{"formula": "BiOF (bismuth oxyfluoride)", "sg": "R-3m", "xc": "r2SCAN meta-GGA", "ΔE relative to P4/nmm [meV atom⁻¹]": 26.47}
{"formula": "CuO", "sg": "P63mc", "xc": "LDA+U", "remark": "doubtful: it includes the strain energy of another functional's geometry", "ΔE relative to P4/nmm [meV atom⁻¹]": 50.01}
{"formula": "γ-silver iodide", "case": "started as I-4m2", "xc": "PBE+D3(BJ)", "ΔE relative to P4/nmm [meV atom⁻¹]": 10.90}
{"formula": "FeSe (iron selenide)", "sg": "F-43m", "xc": "rev-vdW-DF2", "remark": "not the ground state; doubtful", "ΔE relative to P4/nmm [meV atom⁻¹]": 319.2}
{"formula": "B1 gallium antimonide", "xc": "MACE-MPA-0 (machine-learned potential)", "remark": "doubtful: it includes the strain energy of another functional's geometry", "ΔE relative to P4/nmm [meV atom⁻¹]": -92.59}
{"formula": "hexagonal tungsten trioxide", "sg": "P6/mmm", "xc": "PET-OMat-S (machine-learned potential)", "ΔE relative to P4/nmm [meV atom⁻¹]": 3.25}
{"formula": "WS₃ (tungsten trisulfide)", "sg": "P6/mmm", "xc": "PBE+D3(BJ)", "remark": "doubtful", "ΔE relative to P4/nmm [meV atom⁻¹]": 15.60}
{"formula": "ordered CdSe₀.₅Te₀.₅", "sg": "R-3m", "xc": "DFT-LDA", "remark": "doubtful: it includes the strain energy of another functional's geometry", "ΔE relative to P4/nmm [meV atom⁻¹]": -6.28}
{"formula": "intermetallic ZrAg", "sg": "Pm-3m", "xc": "TPSS", "remark": "doubtful: it includes the strain energy of another functional's geometry", "ΔE relative to P4/nmm [meV atom⁻¹]": 156.9}
{"formula": "LaTe₂ (lanthanum ditelluride)", "sg": "Pmmn", "xc": "SevenNet-0 (machine-learned potential)", "ΔE relative to P4/nmm [meV atom⁻¹]": 0.00}
{"formula": "InBi (indium bismuthide)", "sg": "F-43m", "xc": "DFT (PBE)", "remark": "doubtful: it includes the strain energy of another functional's geometry", "ΔE relative to P4/nmm [meV atom⁻¹]": 5.63}
{"formula": "intermetallic FeRu", "sg": "Pm-3m", "xc": "MS2", "remark": "doubtful: it includes the strain energy of another functional's geometry", "ΔE relative to P4/nmm [meV atom⁻¹]": 0.14}